Simulation summary

Within PBEsol, a Cu dopant on a Pd site (site 3 of 5) in MnPd14Au (space group P4/mmm) (1 in 28) is found to have an a-axis lattice constant of 5.487 Å, a length of lattice vector c of 7.750 Å, an average of the 12 shortest interatomic distances from the doping site of 2.717 Å and a volumetric strain based on volume per atom of -0.558 %.
Within PET-MAD-S 1.6 (machine-learned potential), YAgSi (space group Pnma) is found to have an isotropic shear modulus μ (Hill approximation) of 51.91 GPa, a VRH Young's modulus of 130.9 GPa, a ν_VRH of 0.261, a polycrystalline longitudinal sound velocity of 5.081 km s⁻¹, a S-wave velocity of the polycrystalline material of 2.889 km s⁻¹ and a Debye temperature from elastic constants of 352.2 K.
RbIn4I5 (space group I4/m) was studied in PBEsol, where its electron effective mass m* equals 0.36 m_e.
Within vdW-DF2, the (11-20) surface of Ti2GeN (space group R-3m) (9.0 Å film) is found to have a theoretical band gap of 0.00 eV.
Within r2SCAN, a (110)-oriented surface of In3Ga2Te5 (space group I4/mmm) (9.1 Å film) (remark: doubtful) is found to have a DOS within ~0.2 eV of E_F of 0.400 states/eV per atom.
Within PBEsol, a (100)-oriented surface of CaCu2GeSe4 (space group I-42m) (15.2 Å film) is found to have an ionisation energy of 4.86 eV.
HfTi4C2N3 (space group C2/m) was studied in r2SCAN, where its volume equals 10.2 Å^3/atom.
Within r2SCAN+rVV10, MnFe2MgN (space group P4/mmm) is found to have a magnetic moment per atom of 1.64 μ_B/atom.
A neutral vacancy on the Ga sublattice (site 2 of 2) in GaAlP2 (space group Pmm2) (48-atom cell) was studied in r2SCAN+rVV10, where its total spin moment m_s of the cell equals 3 Bohr magnetons and its largest atomic spin magnetic moment equals 0.363 Bohr magnetons.
Within PET-OMAD-S (machine-learned potential), a neutral vacancy on the Ga sublattice (4-fold site) in La2Pd4Ga3Al (space group P-4m2) (30-atom cell, from the pure elements) (remark: doubtful: it relaxed to a cell whose proportions differ from the given one's by over 8%) is found to have a formation energy E_f of 1.64 eV.
Within PET-OMat-S (machine-learned potential), CoRuCuAl3 (space group I4/mmm) is found to have a formation energy from the elements of -0.52 eV atom⁻¹.
Within r2SCAN, Sc2GaAl2N5 (space group R-3m) is found to have a theoretical largest energy gap near the Fermi level of 1.606 eV and a theoretical energy gap between occupied and unoccupied states of 1.606 eV.
Within rVV10, Hf2TaSe3Te3 (space group P1) is found to have a volume of 27.7 Å^3/atom.
Within HSE06, a vanadium dopant on a Pt site in Cr3Si-type Nb3Pt (1 in 8) is found to have a DOS within ~0.4 eV of E_F of 0.732 states/eV per atom.
A neutral vacancy on the Hf sublattice (11-fold site) in Hf6GaBi2 (space group P-62m) (27-atom cell, from the pure elements) was studied in rev-vdW-DF2 (remark: doubtful: it includes the strain energy of another functional's geometry), where its formation energy E_f equals 1.94 eV.
A Si dopant on a Ga site (site 2 of 3) in Ga7AlAs8 (space group Fmm2) (1 in 14) was studied in r2SCAN+D3(BJ)-ATM+SOC, where its theoretical largest energy gap near the Fermi level equals 0.937 eV and its theoretical energy gap between occupied and unoccupied states equals 0.000 eV.
Sb substituting for Se in MgAl2Se4 (space group I-4) (1 in 20) was studied in EV93, where its total spin moment m_s of the cell equals 0.994 Bohr magnetons and its largest atomic spin magnetic moment equals 0.323 Bohr magnetons.
A Bi dopant on a Te site (site 2 of 8) in Hg5Zn3Te8 (space group P1) (1 in 16) was studied in optB86b-vdW, where its theoretical energy gap between occupied and unoccupied states equals 0.000 eV.
Within PBEsol+DMFT, SrNbIr2Al (space group I-4m2) is found to have a highest long-lived on-site d-electron moment in the paramagnetic (PM) phase of 0.187 Bohr magnetons and a largest instantaneous d-shell magnetic moment of 1.729 Bohr magnetons.
Within PBEsol, a W dopant on a Ta site (next to 3 Mo and 11 Ta) in Ta6Mo (space group R-3m) (1 in 24) is found to have a DOS within ~0.4 eV of E_F of 1.129 states/eV per atom.
A (100)-oriented surface of AlSiP3 (space group Pnma) (8.8 Å film) was studied in HSEsol (remark: doubtful: the cells may differ in a second way, such as a distortion that only some of them made, so their differences needn't come from the stated change), where its theoretical smallest direct gap equals 1.274 eV.
Ge3Ga2Si31 (space group Fmm2) (far pair) was studied in TM (remark: doubtful: it includes the strain energy of another functional's geometry), where its energy of the pair relative to the two isolated defects equals 0.066 eV.
Sc3Pt2Al (space group Immm) was studied in r2SCAN, where its volume equals 18.9 Å^3/atom.
Sr3Nb2O7 (space group I4/mmm) was studied in LDA, where its DOS within ~0.4 eV of E_F equals 0.229 states/eV per atom.